Simulation summary

compound; symmetry; theory; result; measured
MnFeIn2O6; P21/c; HSE06; calculated least direct gap 2.37 eV; -
CaMnTiN3; C2/m; r²SCAN; calculated least direct gap 0.50 eV; -
P2O2Te; P1; r2SCAN+rVV10; calculated least direct gap 0.62 eV; -
Lu2MnO4; Cccm; r2SCAN+U; calculated least direct gap 3.45 eV; -
CsPO3; Pnma; r2SCAN0; "calculated least direct gap 7.84 eV; density 3.58 g/cm³; energy above competing phases 11 meV/atom"; -
RbLiCl2; C2/c; PBE0; "calculated least direct gap 6.96 eV; density 2.40 g/cm³; energy above competing phases 12 meV/atom"; -
Be3As4Se; P-4m2; HSE06; calculated least direct gap 0.73 eV; -
InSbSe; Pm; HSE06; calculated least direct gap 1.67 eV; -
cubic spinel zinc silicate; -; HSE06; "calculated least direct gap 4.55 eV; density 5.46 g/cm³; energy above competing phases 143 meV/atom"; Zn2SiO4 (willemite, R-3): band gap = 5.4 eV, density = 4 g/cm³ (specific gravity)
Bi2SnO4; P4mm; r2SCAN+rVV10; calculated least direct gap 1.14 eV; -
Y2ZnNiSe5; Cmc21; r2SCAN+rVV10; calculated least direct gap 1.13 eV; -
anticotunnite caesium selenide; -; HSE06; calculated least direct gap 2.76 eV; -
In2F3; C2/m; HSE06; calculated least direct gap 2.63 eV; -
SrO; P4/nmm; r2SCANh; "calculated least direct gap 4.78 eV; density 5.19 g/cm³; energy above competing phases 292 meV/atom"; "SrO (NaCl type, Fm-3m): smallest direct gap = 5.79 eV (single crystal, 2 K, direct gap at X point); SrO (rock salt, Fm-3m): density = 4.99 g/cm³ (300 K, X-ray density)"
MgCoFe2Mo2O8; C2/m; r2SCAN+U; calculated least direct gap 1.49 eV; -
NaLiLu2(NO3)8; P1; HSEsol; "calculated least direct gap 5.36 eV; density 2.39 g/cm³; energy above competing phases 4 meV/atom"; -
CuFeO(OH)2F; P-1; r2SCAN+U+rVV10; calculated least direct gap 2.18 eV; -
Cs6MgSn8; Pa-3; HSE06; "calculated least direct gap 1.90 eV; calculated band gap with spin-orbit coupling 1.81 eV"; -
Sr9La6Al6Tc4O35; Immm; HSE06; calculated least direct gap 3.19 eV; -
La2PdSiO6; P-1; r²SCAN; calculated least direct gap 1.59 eV; -
calcium carbonate; P212121; HSE06; calculated least direct gap 7.85 eV; -
LaV3O6; P42; r2SCAN+U; calculated least direct gap 1.16 eV; -
Fr2RbScF6; Fm-3m; HSE06; calculated least direct gap 8.41 eV; -
Ge3WN6; P3m1; r²SCAN; calculated least direct gap 1.92 eV; -
KNaBa2S3; R3m; HSE06; calculated least direct gap 3.69 eV; -
BaTcO3; P63/mmc; HSE06; "calculated least direct gap 3.12 eV; density 6.80 g/cm³; energy above competing phases 10 meV/atom"; -
Y2HfO5; Pnma; r²SCAN; calculated least direct gap 4.62 eV; -
NaAgPdSe2; Cmc21; HSE06; calculated least direct gap 1.39 eV; -
bismuth zinc titanate; P1; r2SCAN+D4; calculated least direct gap 3.34 eV; -
Ti2SnO5; P21/c; r2SCAN+rVV10; calculated least direct gap 1.63 eV; -
lithium tetrahydroborate; P-421m; r²SCAN; calculated least direct gap 6.76 eV; -
La4CuTi2O11; P4/mmm; HSE06; "calculated least direct gap 2.92 eV; density 5.70 g/cm³; energy above competing phases 159 meV/atom"; -